Calculated properties

Crystal  Symmetry  System  Theory  Remark  Result
GaN(0001) with 3/4 ML NH2 and 1/4 ML NH3 on the Ga top layer  -  recoil ejection of NH3 from the surface, single 2.521 eV recoil event, entire NH3 fragment knocked perpendicularly away from the surface, initially held by 1 N–Ga bond with its N atom 0.55 Å lower than the highest atom, lateral cell area 1.05 nm², 0 K  r2SCAN molecular dynamics  may be off, as the trajectory didn't conserve energy well  outward z-displacement of NH3 at time 10.3 fs 0.52 angstrom; outward z-displacement of NH3 at time 23.8 fs 1.04 angstrom; outward z-displacement of NH3 at time 40.3 fs 1.54 angstrom; outward z-displacement of NH3 at time 59.8 fs 2.02 angstrom; outward z-displacement of NH3 at time 82.3 fs 2.51 angstrom; outward z-displacement of NH3 at time 107.8 fs 3.01 angstrom
alpha-alumina  No. 167  (Ga_Al + Va_O) complex, total spin moment of 0 μB in the 0 charge state and 1 μB in the -1 charge state  DD-r2SCAN  such barriers missed their lab check, and real ones can be far lower  Marcus barrier for conduction-band electron capture by the 0 charge state 0.00 eV
gaseous GaMe2(CH2Ph)  -  name: (benzyl)dimethylgallium  binary-encounter-Bethe (BEB) theory on Hartree-Fock orbitals with an ωB97M-V threshold  this method missed its lab check  maximum total electron ionization cross section σ_max 24.0 Å²
MoBr(a) → Mo(a) + Br(a) step on a hexagonal MoSi2(10-11) slab terminated by Si  -  -  harmonic transition-state theory on rev-vdW-DF2  this method missed its lab check on barriers; the surface itself rearranges; no saddle, and the path may rise further  log10 of the reverse rate coefficient in s⁻¹ per surface site at 300 °C, for unit coverages of the reacting species 12.4
amorphous InGaZnO_x (In/Ga/Zn molar ratio 2/1/3)  -  O atom (bonded to 2 In and 2 Zn; 2.66 Å from the defect) at an O vacancy holding two H (charge 0; as two H on metals; the missing O was bonded to 3 In and 1 Zn; nearest metals In at 2.0 Å, Zn at 2.3 Å, In at 2.5 Å, In at 2.5 Å and Zn at 2.6 Å)  HSE06 on r2SCAN geometries  such values missed their lab check; a learned potential made the glass  C_Q (e²qQ/h) of ¹⁷O 1.41 MHz
a Ge vacancy near the interface of SiO2 on Si0.75Ge0.25(110) strained to Si  -  2.8 Å into the Si0.75Ge0.25 from interface 1, at a site bonded to 4 Si  TASK  one site in one model; one charge is only metastable; a nearby site is lower; a lower state of another sort isn't counted; includes a wider rearrangement of the stack; not converged with the cell's size; the same calculation in HSE06 missed its lab check  defect transition level (+1/0) above EV of Si0.75Ge0.25 -0.79 eV
gaseous Mg(SiMe3)Cl  -  name: chloro(trimethylsilyl)magnesium  CCSD(T)//ωB97X-D3(BJ)  not checked against measurements  vertical IE 8.62 eV; IP_ad 7.95 eV; adiabatic electron affinity (AEA) 0.65 eV; VDE (anion) 1.27 eV
ordered Hf0.5Zr0.5O2  No. 7  (Sc_Hf + Ta_Hf) complex, polar orthorhombic phase, Hf and Zr in alternate (001) planes, charge -1, spin 1/2, about C1 symmetry, nucleus: O with 1 Ta at 2.13 Å, 2 Zr at 2.15 to 2.24 Å and 1 Hf at 2.25 Å, 2.13 Å from the atom with the most spin  HSE06  -  a_iso(¹⁷O) 1.33 MHz; ¹⁷O dipolar hyperfine coupling T (A∥ = a_iso + 2T) -3.53 MHz; nuclear quadrupole coupling constant of ¹⁷O 0.88 MHz; EFG asymmetry parameter η 0.76; ∫(ρ↑ − ρ↓) dV over the atom's Voronoi cell 0.040 electrons; spin-up minus spin-down p occupation in the atom's PAW sphere 0.006 electrons
Ge(110), with one H on each top Ge atom  -  etch step (*Ge)(*GeH)2GeF + HF(g) + NH3(g) → (*GeH)2GeF2 + *GeH + NH3(g) (HF breaking the Ge-Ge back bond, with NH3 as the proton's relay), 1.36 nm² cell  HSE06-D3(BJ)//r2SCAN+rVV10  r2SCAN+rVV10 missed its lab check on barriers; a higher saddle may lie on the way; a lower path may exist; the saddle covers only a later part of the step  Ea (from the adsorbed state) 1.78 eV; TS energy relative to isolated reactants 0.77 eV
zinc-blende indium arsenide  -  Bi_As center, zero net charge  r2SCAN + T-matrix and Boltzmann transport  this method missed its lab check; the host's gap nearly or wholly closes in this functional  defect density required to reduce the lattice thermal conductivity by 10% at 300 K 5.1e+18 per cm³; defect density required to reduce the lattice thermal conductivity by 50% at 300 K 1.5e+20 per cm³
anatase TiO2  I41/amd  Cu on Ti's site, net spin 4 μB at charge +1 and 3 μB at charge 0  HISS  the same atoms are lower as another defect; such values missed their lab check  emission bandwidth at 0 K for electron capture by a center of charge +1 0.50 eV
amorphous ZrO2 on amorphous SiO2  -  Si atom (bonded to 3 O at 1.66 to 1.70 Å and 1 Zr at 2.88 Å; 1.4 Å from the defect's centre; 0.9 Å into the amorphous SiO2 from the interface) at an O vacancy (charge 0; 0.3 Å into the amorphous ZrO2 from the interface) in a stack  HSE06 ΔSCF  atoms' shifts narrowly missed their lab check; one small model of the interface; the frozen core made Si's shifts 12% too large in test molecules  Si 2p binding energy shift relative to the average inside the defect-free amorphous SiO2 -1.79 eV
WC (tungsten carbide)  No. 187  substrate-free layer, 3.06 nm thick, parallel to the (11-20) plane, conduction along [0001] at 300 K, 21 atomic planes thick  r²SCAN  not checked against measurements; magnetic here, unlike the bulk, perhaps spuriously; functionals differ widely on its moments  ballistic conductance per width G/W at -0.2 eV relative to the Fermi level 12.6 G₀/nm; ballistic conductance per width G/W at -0.1 eV relative to the Fermi level 11.9 G₀/nm; ballistic conductance per width G/W at +0.1 eV relative to the Fermi level 11.6 G₀/nm; ballistic conductance per width G/W at +0.2 eV relative to the Fermi level 11.9 G₀/nm
hexagonal lanthanum oxide  No. 164  (Hf_La + O_i) complex, charge 0, spin 1/2, about Cs symmetry, nucleus: La with 7 O at 2.37 to 2.71 Å, 2.56 Å from the atom with the most spin, mean of 2 alike  PBEsol on HSE06 geometries  this charge is never the stable one  ∫(ρ↑ − ρ↓) dV over the atom's Voronoi cell -0.001 electrons
wurtzite aluminum nitride  -  Au_Al center, charge +1, spin 3/2, about C3v symmetry, nucleus: Al with 4 N at 1.87 to 1.89 Å, 3.17 Å from the atom with the most spin, mean of 6 alike  DD-PBE0 on HSE06 geometries  the isotropic part lacks core polarization  a_iso(²⁷Al) -3.60 MHz; b(²⁷Al) = (A∥ − A_iso)/2 0.45 MHz
amorphous Ga-Zn oxide (Ga:Zn = 1:2)  -  O atom (bonded to 4 Zn; 2.75 Å from the defect) at an O vacancy holding two H (charge +2; as one H on metal and a hydroxyl; the missing O was bonded to 1 Ga and 3 Zn; nearest metals Ga at 1.7 Å, Zn at 2.3 Å, Zn at 2.8 Å, Zn at 3.0 Å and Zn at 3.4 Å)  r²SCAN  such values missed their lab check; a learned potential made the glass  C_Q (e²qQ/h) of ¹⁷O -1.81 MHz; EFG asymmetry parameter η 0.38